Computed values

Measurements on Mg2TiO4 (Fd-3m) find a formation enthalpy of -2164 kJ/mol (298 K). With r²SCAN, we obtain for Mg2TiO4 (magnesium orthotitanate) (I4/mmm) a formation energy of -3.1 eV per atom.